## TiMoN₂ (P4/mmm)
HSE06 results
calculated band gap: 0.00 eV

## CClN (Pmmn), on the lattice of CBrN
HSE06+D3 results
calculated band gap: 7.40 eV

## C₁₀H₁₄MgN₄O₈ (P1̄), at 2 GPa
rVV10 results
calculated band gap: 3.02 eV

## MnIrO₄ (P2/m), biaxial ε∥ = +1%, (100) plane
mBEEF results
remark: doubtful
calculated band gap: 0.00 eV

## Ti₂InGe (P4/mmm)
HSE12s results
calculated band gap: 0.00 eV

## RbKP₆ (P4/mcc)
MGGAC results
calculated band gap: 1.65 eV

## Ge₄SSe₂Te (Pm)
HSE06 results
calculated band gap: 0.98 eV

## ScMn₂B₆ (Immm), alternating spin-up and spin-down (010) planes
LDA results
calculated band gap: 0.00 eV